Calculated properties

Crystal	Space group	Case	Functional	Bulk modulus B [GPa]
tetragonal CsAg4BaTe4	P4/mmm, #123	-	r2SCAN+rVV10	35
orthorhombic HgIBr	P212121, #19	-	r2SCAN+rVV10	12
AlAsO3	P21/c	-	r2SCAN+rVV10	28
MoCrBH	P4/mbm	-	r2SCAN meta-GGA	185
monoclinic MgAlO(PO4)	C2/m, #12	-	r2SCAN meta-GGA	99
hexagonal LuNi2Si	P63/mmc, #194	-	r2SCAN meta-GGA	127
orthorhombic Cs2EuCdSb2	Pmc21, #26	-	r2SCAN+rVV10	24
cubic Y3PbB	Pm-3m, #221	-	r2SCAN meta-GGA	66
monoclinic Zn2As2O7	C2/m, #12	-	r2SCAN+rVV10	128
IrPdPt7Pb	I4/mmm	-	r2SCAN meta-GGA	228
trigonal NaCaYF6	P3, #143	-	r2SCAN meta-GGA	89
cubic Ti3Cu	Pm-3n, #223	-	DFT (PBE)	122
hexagonal LiAl2B6	P6/mmm, #191	-	DFT (PBE)	174
tetragonal RbK2AuSi4	P-4m2, #115	-	r2SCAN+rVV10	24
hexagonal Gd2In	P63/mmc, #194	-	r2SCAN meta-GGA	54
tetragonal BaMg2Ag2	I4/mmm, #139	-	DFT (PBE)	35
monoclinic Sb2O5	C2/c, #15	-	r2SCAN meta-GGA	151
Ag2AuSbTe3	Cc	-	r2SCAN+rVV10	36
hexagonal MoAlB4	P6/mmm, #191	-	r2SCAN meta-GGA	244
Zr6AgAu	Pm-3	-	r2SCAN meta-GGA	115
HfCo3B	Pm-3m	no spin	r2SCAN meta-GGA	237
hexagonal TiCrGe	P-62m, #189	-	r2SCAN meta-GGA	119
Ti2Ru4GaAs	P4/mmm	-	r2SCAN meta-GGA	242
orthorhombic VCr2C2	Cmcm, #63	-	DFT (PBE)	290